{"compound": "AlHg2CuS4", "space_group": "I-42m, tetragonal", "method": "DD-RSH-CAM with spin-orbit coupling", "calculated bandgap [eV]": 1.83}
{"compound": "ordered GeTe0.875S0.125", "space_group": "R3m, rhombohedral", "method": "r2SCAN+rVV10", "calculated bandgap [eV]": 0.40}